Crystal & Symmetry & System & Method & Result \\
\hline
HfRhSi (hafnium rhodium silicide) & - & (100) thin film, about 13 Å thick, with Ti for the outermost Hf & DFT-PBEsol & mean distance to the nearest neighbour 2.484 Å; height between the outermost atoms 11.85 Å; distance from a replaced site to the nearest atom of the rest of the film 2.493 Å \\
(101)-oriented tetragonal Co-Pd-Al compound CoPd4Al5 surface & P4/mmm & 5.8 Å film & DFT-PBEsol & mean distance to the nearest neighbour 2.466 Å; distance between the film's outermost nuclei 5.291 Å; shortest distance between two atoms 2.332 Å \\
monoclinic Sc2In3AlN6 (scandium indium aluminum nitride) & Cm & neutral N self-interstitial (N_i), 24-atom cell & HLE17 & net spin moment of the cell 0.999 μB; largest spin moment on one atom 0.296 μB \\
tetragonal Ru-Sn compound RuSn2 & I4/mcm & Pb at the Ru position (Pb_Ru), 1 in 8 & SevenNet-0 (machine-learned potential) & substitution energy 2.54 eV \\
tetragonal YTaO4 (yttrium tantalum oxide) & I4_1md & (110) face, 12.2 Å film & SevenNet-0 (machine-learned potential) & surface energy 0.78 J/m² \\
cubic Cr-Pd compound CrPd3 & Pm-3m & - & MACE-MPA-0 (machine-learned potential) & volume 15.1 Å³ per atom \\
tetragonal Mo3B2 (molybdenum boride) & P4/mbm & - & r2SCAN+SOC & density of states within about 0.4 eV of the Fermi level 0.486 states/eV per atom \\
TaSi & P213 & - & WC & density of states within about 0.2 eV of the Fermi level 0.329 states/eV per atom \\